1. adsorbate-free Ru(0001), surface Ru atom (bonded to 9 Ru, and to O and C of the adsorbate; level with the adsorbate-free surface's top heavy atom; one of 3 alike) beside intact adsorbed W(CO)6, θ = 0.99 nm⁻²: r2SCAN on r2SCAN+rVV10 geometries (remark: at best metastable, as a reacted form is lower) initial-state Bader charge of Ru (no core hole) 0.17 e, atoms-in-molecules (AIM) charge on Ru with the core vacancy present and its charge counted -0.13 e, full span of initial-state Ru 3d5/2 XPS shifts within the set of like atoms (highest − lowest) 0.09 eV
2. RuAl(110) (clean surface), surface Ru atom (bonded to 6 Al and 4 Ru, and to 3 C and Ru of the adsorbate; 0.4 Å above the adsorbate-free surface's top heavy atom) beside reacted (benzene)(1,3-cyclohexadiene)ruthenium (split into C12H13Ru (on Al and Ru) and H (on Ru)), θ = 1.00 nm⁻²: r2SCAN on r2SCAN+rVV10 geometries (remark: other products may be lower) initial-state Bader charge of Ru (no core hole) -1.07 e, atoms-in-molecules (AIM) charge on Ru with the core vacancy present and its charge counted -1.05 e